Calculated properties

According to PET-MAD-S 1.6 (machine-learned potential), the (001) facet of Cs2BaI4 (space group C2/m, monoclinic) (t_film = 9.3 Å) has a surface energy σ of 0.12 J/m^2.
According to DFT-PBEsol, ordered W1.5Mo1.5CrN4 (space group P3m1, trigonal) has a single-crystal elastic constant C33 of 805.2 GPa, a single-crystal elastic constant C44 of 228.3 GPa and a Poisson's ratio (Hill) of 0.245.
At the DFT-r2SCAN level, Hf on the Ti site in TiBi4 (space group C2/c, monoclinic) (1 out of 6) shows a density of electronic states g(E) within roughly 0.4 eV on either side of the Fermi level of 0.605 states/eV per atom.
At the WC level, N substituting for O (site 1 of 3) in AlHfNbO6 (space group P42nm) (8.33% N) shows a net μ_spin per cell of 1 μB and a largest single-site spin moment (m_max) of 0.587 μB.
At the MACE-MPA-0 (machine-learned potential) level, the (100) facet of La2ScTe2S2 (space group I4/mmm, tetragonal) (t_film = 9.5 Å) shows a surface energy σ of 0.38 J/m^2.
At the PET-OMat-S (machine-learned potential) level, Si on the Ge site in Fe2AlGe (space group Fm-3m, cubic) (1 out of 8) shows a substitution energy of -0.93 eV.
At the PET-MAD-S 1.6 (machine-learned potential) level, CsAsS3 (space group Immm, orthorhombic) shows a G_VRH of 4.90 GPa, an E_Hill of 12.57 GPa, a highest phonon frequency at q = 0 for the cell used in the calculation of 486.4 cm^-1, a Poisson's ratio (Hill) of 0.284, an isotropic aggregate V_P of 2.272 km s⁻¹ and a polycrystalline shear wave velocity of 1.249 km s⁻¹.
At the DFT-HSE06 level, a neutral Ni-on-Sb antisite (site 2 of 3) in Nb3Ni5Sb5 (space group C2) (26-atom cell) shows a theoretical highest occupied to lowest unoccupied eigenvalue gap of 0.000 eV.
According to DFT (LDA), the (101) facet of Mg4Pt5Al (space group P4/mmm, tetragonal) (t_film = 8.6 Å) has a density of electronic states g(E) within roughly 0.2 eV on either side of the Fermi level of 0.296 states/eV per atom.
According to PET-OMat-S (machine-learned potential), the (110) facet of Pt2Ni3B2 (space group C2/m, monoclinic) (t_film = 8.4 Å) has a surface energy σ of 2.21 J/m^2.
At the DFT-PBEsol level, Ga4Al2PSb5 (space group R3, rhombohedral) shows a ΔH_f of -0.12 eV/atom.
At the DFT-r2SCAN level, the (010) facet of Hf5Zn (space group Cmmm, orthorhombic) (t_film = 12.9 Å) shows a mean nearest-neighbor separation of 3.005 Å, a vertical distance between the film's topmost and bottommost nuclei of 10.63 Å and a minimum nearest-neighbour distance of 2.957 Å.
At the HSEsol level, Bi on the As site (6-fold site) in BaAs2O6 (space group C2/c, monoclinic) (1 out of 8) shows a theoretical largest gap near E_F of 3.857 eV and a theoretical highest occupied to lowest unoccupied eigenvalue gap of 3.857 eV.
According to DFT-HSE06, the (11-20) surface of BaCa2Br6 (space group P-31m) (14.7 Å film) has a theoretical band gap E_g of 5.51 eV.
According to BEEF-vdW, the (10-10) facet of Zr3Rh2NiGa3 (space group P-62m, hexagonal) (t_film = 12.3 Å) has a density of electronic states g(E) within roughly 0.2 eV on either side of the Fermi level of 0.679 states/eV per atom.
According to HISS+SOC, the (11-20) facet of BaTlSb (space group P63mc, hexagonal) (t_film = 9.7 Å) has an E_vac − E_VBM of 3.56 eV.